Computed values

M06 run on ZnIn2S2Se2 [P1] finished: calculated largest gap near E_F = 2.654 eV, calculated ε(lowest unoccupied) − ε(highest occupied) = 2.654 eV
PBEsol run on Ni5AlAs [P4/mmm], neutral Al vacancy, 28-atom cell, from the pure elements finished: E_f = 4.44 eV